First-principles data

At the LAK on r²SCAN geometries level, an O atom (bonded to 1 In and 2 Ga; 2.50 Å from the defect) at interstitial H (charge -1; as H on metal; nearest metals Ga at 1.8 Å, In at 1.9 Å, Ga at 2.8 Å, Ga at 3.0 Å and Zn at 3.2 Å) in amorphous In-Ga-Zn-O (In:Ga:Zn = 1:4:1) (remark: such values missed their lab check; a learned potential made the glass; usually not the lowest form at this charge) shows a ¹⁷O quadrupolar coupling constant C_Q of 5.06 MHz.